Calculated properties

Q: What does r2SCAN give for chalcopyrite-type BeSiP<sub>2</sub>?
A: The strongest Raman line is 347 cm-1, the strongest Raman line percent of area is 23, the strongest Raman line efficiency is 840 ×10⁻⁹ per cm per sr, the total Raman efficiency is 3600 ×10⁻⁹ per cm per sr and the mean electronic permittivity is 8.68.

Task: estimate the r²SCAN+rVV10 and r²SCAN result for LiAsF6·3H2O (P63mc).
Answer: strongest Raman line 3750 cm-1, strongest Raman line percent of area 29, strongest Raman line efficiency 39 ×10⁻⁹ per cm per sr, total Raman efficiency 140 ×10⁻⁹ per cm per sr and mean electronic permittivity 2.01

Q: What does r2SCAN give for fluorite-type thulium dihydride?
A: The strongest Raman line is 1203 cm-1.

Q: What does r2SCAN give for SrCaLaBiO<sub>6</sub> (Pc, #7)?
A: The strongest Raman line is 610 cm-1, the strongest Raman line percent of area is 41, the strongest Raman line efficiency is 410 ×10⁻⁹ per cm per sr, the total Raman efficiency is 1000 ×10⁻⁹ per cm per sr and the mean electronic permittivity is 4.16.

Task: estimate the r2SCAN result for Na5Tb4Si4O16F (I-4).
Answer: strongest Raman line 855 cm-1, strongest Raman line percent of area 25, strongest Raman line efficiency 29 ×10⁻⁹ per cm per sr, total Raman efficiency 110 ×10⁻⁹ per cm per sr and mean electronic permittivity 2.97

Q: What does r²SCAN+rVV10 and r²SCAN give for In<sub>2</sub>Se<sub>2</sub>S (I4<sub>1</sub>md, #109)?
A: The strongest Raman line is 200 cm-1, the strongest Raman line percent of area is 25, the strongest Raman line efficiency is 730 ×10⁻⁹ per cm per sr, the total Raman efficiency is 2900 ×10⁻⁹ per cm per sr and the mean electronic permittivity is 4.93.

Task: estimate the r2SCAN result for Heusler Ni<sub>2</sub>ZrGa (Fm-3m, #225).
Answer: strongest Raman line 74 cm-1

Task: estimate the r2SCAN result for LaBiO<sub>2</sub>S (P3m1, #156).
Answer: strongest Raman line 71 cm-1, strongest Raman line percent of area 47, strongest Raman line efficiency 1200 ×10⁻⁹ per cm per sr, total Raman efficiency 2500 ×10⁻⁹ per cm per sr and mean electronic permittivity 6.59

Q: What does r2SCAN give for SrTa<sub>4</sub>O<sub>11</sub> (P6<sub>3</sub>22, #182)?
A: The strongest Raman line is 147 cm-1, the strongest Raman line percent of area is 30, the strongest Raman line efficiency is 240 ×10⁻⁹ per cm per sr, the total Raman efficiency is 800 ×10⁻⁹ per cm per sr and the mean electronic permittivity is 4.77.

Q: What does r2SCAN give for Zr<sub>3</sub>Pd<sub>4</sub>Bi<sub>4</sub> (I-42m, #121)?
A: The strongest Raman line is 184 cm-1, the strongest Raman line percent of area is 18, the strongest Raman line efficiency is 2800 ×10⁻⁹ per cm per sr, the total Raman efficiency is 15000 ×10⁻⁹ per cm per sr and the mean electronic permittivity is 20.70.

Task: estimate the r²SCAN+rVV10 and r²SCAN result for Hg<sub>2</sub>BeTe<sub>3</sub> (Cmc2<sub>1</sub>, #36).
Answer: strongest Raman line 72 cm-1, strongest Raman line percent of area 22, strongest Raman line efficiency 5800 ×10⁻⁹ per cm per sr, total Raman efficiency 26000 ×10⁻⁹ per cm per sr and mean electronic permittivity 10.25

Task: estimate the r2SCAN result for Ag2GeSiS4 (Pmn21).
Answer: strongest Raman line 68 cm-1, strongest Raman line percent of area 23, strongest Raman line efficiency 3100 ×10⁻⁹ per cm per sr, total Raman efficiency 13000 ×10⁻⁹ per cm per sr and mean electronic permittivity 7.30